Simulation summary

RhFeYGe$_2$ (P4/nmm)
functional: r2SCAN
bulk modulus: 125 GPa

Bi$_4$Ag$_4$Sr$_3$Ba(001) slab (C2/m)
functional: r²SCAN+rVV10
surface energy: 0.69 J/m²

Pd$_3$Ru$_2$Sb$_5$ (P6$_3$/mmc), without spin polarization
functional: r²SCAN+rVV10
density: 9.54 g/cm³
cohesive energy: 4.37 eV/atom
states at Fermi level: 0.45 per eV per atom

VLu$_2$O$_5$ (P2$_1$/m)
functional: r²SCAN+U
magnetic moment: 0.00 μB per atom